| crystal | symmetry | system | method | result |
|---|---|---|---|---|
| Ca₂CdPSb | No. 36 | uniaxial strain ∥ [100]: +0.5% | DFT (PBEsol) | electron band mass 0.17 m_0 |
| Pt4SnS6Se4 | P3m1 | at 0.5 GPa | r²SCANh | calculated E_gap 0.76 eV |